compound	space group	system	method	remark	result
a-In-Zn-O (cation ratio In:Zn = 2:1)	-	In atom (bonded to 5 O; to 6 O without the defect; 2.70 Å from the defect) at an O vacancy (charge +2; the missing O was bonded to 4 In; nearest metals In at 2.4 Å, In at 2.4 Å, In at 2.7 Å, In at 2.9 Å and Zn at 3.6 Å)	DFT-r2SCAN	such values missed their lab check, which had only other elements; a learned potential made the glass	¹¹⁵In quadrupolar coupling constant C_Q 68 MHz; electric-field-gradient (EFG) asymmetry η 0.69
AlN (wurtzite), Li content 8.33% and Ti content 16.7% of cation sites	-	σ = 0, single SQS configuration, Al36Ti8Li4N48	HSE06 on r²SCAN+rVV10 geometries	this method missed its lab check	calculated energy gap (counting any defect levels) 2.08 eV
alpha-aluminum(III) oxide	-	F(O)–V(O), total spin moment of 1 μB in the 0 charge state and 0 μB in the -1 charge state	DD-r²SCAN	-	ΔQ (0/-1) 1.58 amu^½ Å; largest atomic displacement between the 0 and -1 charge states 0.17 Å
gallium-doped tetragonal ZrO2 (space group P42/nmc) with Ga on 12.5% of its cation sites and compensating vacancies on 3.12% of its O sites	-	epitaxially strained to the (111) plane of the polar phase at 0% biaxial strain, in its own lowest-energy orientation, single Zr28Ga4O62 SQS	r²SCAN+rVV10	not checked against measurements; the tetragonal cell is distorted, and is tetragonal only on average	shortest pseudocubic lattice parameter 5.069 Å; intermediate pseudo-cubic cell parameter 5.098 Å; maximum pseudocubic lattice parameter 5.189 Å
Al(CH3)2 adsorbed on Al-terminated RuAl(100) precovered with 11.2 CO per nm²	-	1.07 nm² cell	optB88-vdW//rev-vdW-DF2	the same calculation in rev-vdW-DF2 missed its lab check on clean surfaces; the layer rearranges into a higher form than its reference, and a lower one may exist; an adsorbed state may be short-lived	formation energy, ΔE_form, using solid Al, CH4 gas and H2 gas as references 2.18 eV
α-quartz SiO2	P3221	Tc on Si's site, net spin 4 μB at charge -1 and 3 μB at charge -2	DFT-HSE06	such values missed their lab check	photoluminescence linewidth at 0 K for recombination of a valence-band hole with the defect in charge state -2 0.57 eV
Si-N cleavage reaction in silicon nitride wet etching by aqueous OH⁻ (model cluster SiF3-N(SiH3)2)	-	4 extra explicit H2O, [etchant] = 1 M, associative alternative to the lowest pathway found	r²SCAN-D4/SMD//B3LYP-D4	this method missed its lab check; rough, as a constrained structure stands in for a saddle; ωB97M-V's Si-N barriers are far below those from measured etch rates	Gibbs free energy barrier at 25 °C (largest rise from the reactants or any preceding minimum) 68.1 kJ mol⁻¹
(111)-oriented BaTiO3/BaZrO3 perovskite superlattice	-	2 and 2 cation planes in turn, stress-free, space group Cm	HSE06 on r²SCAN+rVV10 geometries	not checked against measurements	calculated energy gap 3.84 eV
bare monoclinic HfO2(001)	-	ordered monolayer of the phosphonic acid C6H6F9O3P (R-PO(OH)2 → RPO3H* + H*, R = 1H,1H,2H,2H-perfluorohexyl, H* on a surface anion)	BEEF-vdW on rev-vdW-DF2 geometries	not checked against measurements; the surface may rebuild to a lower form; a small difference, which magnifies errors; at one density or more, protons moved, so the layer isn't quite the equation's product; at one density or more, includes a rearrangement of the surface	incremental reaction energy per added molecule (1.90 → 2.53 nm⁻², negative if exothermic) -2.0 eV; incremental reaction energy per added molecule (2.53 → 3.79 nm⁻², negative if exothermic) -2.8 eV
4H-carborundum	P63mc	Be(Si)–H(i), 4H polytype, charge -1, on the Si site with 4 C at 1.89 to 1.90 Å, atom: Be with 1 H at 1.57 Å and 3 C at 1.79 to 1.80 Å, part of the defect	r²SCAN ΔSCF	such values missed their lab check, which had only other elements	Be 1s core-level shift with respect to Be_Si in the -2 charge state 0.97 eV
TaN	P-62m	ε-phase structure, in shear on (11-20) along [0001], other stresses relaxed	DFT-r2SCAN	-	length of the most stretched Ta–N bond at 0% shear strain 2.164 Å; length of the most stretched Ta–N bond at 1.4% shear strain 2.179 Å; length of the most stretched Ta–N bond at 3.5% shear strain 2.202 Å; length of the most stretched Ta–N bond at 7% shear strain 2.245 Å; length of the most stretched Ta–N bond at 10.5% shear strain 2.299 Å; length of the most stretched Ta–N bond at 14% shear strain 2.369 Å
a-Al2O3 between two W(110) contacts (6.2 extra O/nm²)	-	O atom (bonded to 3 Al at 1.73 to 1.82 Å; 2.8 Å from the defect's centre; 3.3 Å into the amorphous Al2O3 from the electrode's outer plane) at N on O's site (1.2 Å outside the electrode's outer plane) in a stack	PBEsol ΔSCF on r²SCAN geometries	atoms' shifts narrowly missed their lab check; one small model of the interface; the stack has a lower, rebuilt form	O 1s core-level shift (CLS) referenced to the same atom in the defect-free cell -0.19 eV; contribution of initial-state effects to the oxygen 1s XPS shift compared with the same atom without the defect -0.17 eV; final-state term of ΔEB(O 1s) relative to the same atom in the defect-free model -0.02 eV
amorphous InGaZnO4 with a surface OH density of 6.9 nm⁻²	-	loss peak (mostly the O-H stretch of weakly hydrogen-bonded OH bonded to Ga) in the infrared difference spectrum (after less before, reacting groups only, field normal to the surface, 20 cm-1 line width) of the step O-GaMe2* + H2O → O-GaMe(OH)* + CH4 (earlier: GaMe3 binds at O-H and loses Me as CH4), computational cell 1.2 nm² in area	r²SCAN+rVV10	such values missed their lab check in r2SCAN+rVV10; one small patch, and a learned potential made the glass; the product may have lower forms	band position (harmonic approximation) 3695 cm^-1
adsorbate-free RuO2(110)	-	ordered monolayer of the amine C6H7N (R-NH2 → RNH2*, R = phenyl), packing density 5.1 molecules/nm², 2 per supercell	optB88-vdW on rev-vdW-DF2 geometries	not checked against measurements; r2SCAN+rVV10's magnetism here may be an artefact; without spin, though the layer may be magnetic	reaction energy per molecule relative to the uncoated surface and gas-phase molecules (negative = favorable) -1.65 eV
reaction Co(Me-amd)2* → Co(CH3NC(CH3)NCH2)(Me-amd)* + H* on Co/Si-terminated CoSi2(110)	-	Me-amd: N,N'-dimethylacetamidinate	rev-vdW-DF2	-	d(C–H) at the transition state for the bond being cleaved 1.47 Å; modulus of the imaginary harmonic frequency of the transition structure on a rigid slab 848 cm^-1; net charge on the adsorbate at the saddle point (Bader partitioning) -1.23 e; zero-point energy correction to the forward activation energy -0.13 eV
a single Mo adatom on bare GaAs(110)	-	-	r²SCAN+rVV10	this method missed its lab check on metal adatoms; functionals disagree on its spin; one such structure, met by chance	adsorption energy relative to the gas-phase atom after incorporation into or restructuring of the surface -3.097 eV